* reaction (Cp)* → cyclo[CCHCHCHCH]* + H* on Rh(111) precovered with 3.0 I per nm², 1.01 nm² cell: rev-vdW-DF2 (remark: not checked against measurements) ΔE of reaction with adsorbates at infinite separation 0.70 eV
* self-trapped holes (a peroxide at charge +2) in amorphous InGaZnO4, on atoms within a few Å of an O site at the top of the valence band, originally bonded to Zn at 1.87 Å, Zn at 1.90 Å, In at 2.06 Å, Fermi level at the conduction band minimum, against the perfect film: DD-PBE0 (remark: a learned potential made the glass; not checked against measurements, and a related check on crystals missed; one site in one model) energy required to form the defect in charge state +2 4.67 eV